Simulation summary

a free-standing (001) film of 2 cation layers cut from tetragonal (P42/nmc) HfO2, indexed on a 3.6 × 3.6 × 5.2 Å cell, with 2 H2O taken up on each face per 25 Å² cell
functional: HSE06 on r2SCAN+rVV10 geometries
remark: the same calculation in r2SCAN+rVV10 missed its lab check; it may have no barrier to the lower form; only metastable
surface formation energy (mean of both faces, relative to the crystal and free H2O at 0 K): 0.14 J/m²

freestanding (100)-oriented tetragonal Hf0.5Zr0.5O2 (P42/nmc) thin film with a thickness of 12 cation layers, indexed on a 3.6 × 3.6 × 5.2 Å cell, Hf and Zr in alternate planes, bare
functional: one-shot HSE06 on r2SCAN+rVV10 orbitals and geometries
remark: not checked against measurements
surface formation energy (mean of both faces): 1.24 J/m²